First-principles data

| Crystal | Space group | System | Theory | Remark | Result |
|---|---|---|---|---|---|
| ordered Hf0.5Zr0.5O2 | Pc | titanium-on-hafnium substitution next to a fluorine-on-oxygen substitution, polar orthorhombic phase, Hf and Zr in alternate (001) planes, charge -1, spin 1, on the O site with 2 Hf and 1 Zr at a mean 2.11 Å, about C1 symmetry | PBEsol on HSE06 geometries | - | net spin on all the F atoms 0.03 electrons; net spin on all the Hf atoms 0.06 electrons; net spin on all the O atoms 0.28 electrons; net spin on all the Ti atoms 1.42 electrons; net spin on all the Zr atoms 0.21 electrons |
| hafnon (HfSiO4) | - | phosphorus-on-silicon substitution next to a fluorine-on-oxygen substitution, spin-1/2 center with charge -1 and roughly C1 symmetry | HSE | this charge is never the stable one | net spin on all the F atoms 0.03 electrons; net spin on all the Hf atoms 0.05 electrons; net spin on all the O atoms 0.37 electrons; net spin on all the P atoms 0.51 electrons; net spin on all the Si atoms 0.04 electrons |
| m-HfO2 | - | titanium-on-hafnium substitution next to a fluorine-on-oxygen substitution, 0 charge state, spin-1/2, at the O site with 3 Hf neighbors at an average distance of 2.08 Å, near-C1 symmetry | r2SCAN on HSE06 geometries | - | net spin on all the F atoms 0.02 electrons; net spin on all the Hf atoms 0.02 electrons; net spin on all the O atoms 0.06 electrons; net spin on all the Ti atoms 0.90 electrons |
| tetragonal TiSrO3 | - | magnesium-on-titanium substitution next to a fluorine-on-oxygen substitution, defect charge 0, electron spin 1/2, O lattice site with 4 O–Sr and 2 O–Ti distances averaging 2.49 Å overall, symmetry approx. C1 | r2SCAN on HSE06 geometries | this charge is never the stable one; some of the distortion may be the host's own | net spin on all the F atoms 0.00 electrons; net spin on all the Mg atoms 0.00 electrons; net spin on all the O atoms 1.08 electrons; net spin on all the Sr atoms -0.01 electrons; net spin on all the Ti atoms -0.06 electrons |